First-principles data

DFT-r2SCAN run on rutile-type CaBr2 (space group P42/mnm) (remark: without LO-TO splitting) finished: highest optical phonon frequency at Γ = 209 1/cm
PBEsol+DMFT run on AuHfTi (space group P3̄m1, No. 164), on the lattice of TiNbAu finished: largest paramagnetic-state d-shell local moment at long times = 0.178 μB, maximum equal-time d-shell moment = 1.658 μB, m*/m_band = 1.074
AM05 run on Fr2Ga2As2O (space group C2/m) finished: cell volume per atom = 27.4 A^3/atom
DFT-HSE06 run on AuSb (space group P21/m) finished: calculated bandgap = 0.00 eV